Computed values

| Crystal | Space group | System | Method | DOS near E_F (about ±0.2 eV) [states/eV per atom] |
|---|---|---|---|---|
| Nb2ZrHfN4 | P-6m2 | on the lattice of HfTaNb2N4 | GGA-PBE | 0.356 |